Ti3Cu3Sb4 (space group #156) by r2SCAN+rVV10 -> magnetization M 0.00 μB per atom
NiAl2ZrN4 (space group #6) by r2SCAN meta-GGA -> magnetization M 0.00 μB per atom
Ti2VO6 (space group P21/c) by r2SCAN+U (remark: the magnetic order is undecided) -> magnetization M 0.11 μB per atom
Y2Zr2O7 (space group #6) by r2SCAN meta-GGA -> magnetization M 0.00 μB per atom
Ge3WN4 (space group #194) by r2SCAN meta-GGA -> magnetization M 0.00 μB per atom
Ni2Ga2O5 (space group #17) by r2SCAN+U (remark: the magnetic order is undecided) -> magnetization M 0.06 μB per atom
Gd2SnO4 (space group #62) by r2SCAN+rVV10 (remark: the magnetic order is undecided) -> magnetization M 0.00 μB per atom
Sr2MnO3 (space group Pnma) by r2SCAN meta-GGA -> magnetization M 0.00 μB per atom
BeNiHfS4 (space group R-3m) by r2SCAN+rVV10 -> magnetization M 0.00 μB per atom
Hf5B2 (space group #15) by r2SCAN meta-GGA -> magnetization M 0.00 μB per atom
Co2CuGe3 (space group #19) by r2SCAN meta-GGA -> magnetization M 0.14 μB per atom
Ta4V12Cr3MnB16 (space group #87) by r2SCAN meta-GGA (remark: the magnetic order is undecided) -> magnetization M 0.02 μB per atom